formula & symmetry & system & functional & remark & cell volume per atom [A^3/atom] \\
\hline
TaPdPtNi & P4/mmm & 2 + 2 superlattice & EAM (force field) & doubtful: it relaxed to a cell whose proportions differ from the given one's by over 8% & 15 \\